Calculated properties

| crystal | space group | system | theory | result |
|---|---|---|---|---|
| Sr2CaTaO6 | P21/c | Y substituting for Ca, 1 in 4 | r2SCAN+SOC | electronic DOS in a window of about ±0.4 eV centered on the Fermi energy 0.921 states/eV per atom |
| Ta₃W₃Mo intermetallic | R3m | neutral V_{Mo} defect, 28-atom simulation cell | r2SCAN | electronic DOS in a window of about ±0.4 eV centered on the Fermi energy 0.714 states/eV per atom |
| La3CrAl3Ge2 | P31m | - | r2SCAN | electronic DOS in a window of about ±0.4 eV centered on the Fermi energy 0.351 states/eV per atom; spin polarisation in the vicinity of the Fermi level -9.63 %; maximum site-projected spin moment 3.406 μB |
| M'-LuTaO4 | P2/c | neutral Ta vacancy, 24-atom cell, from the pure elements | SevenNet-l3i5 (machine-learned potential) | formation energy E_f 17.37 eV |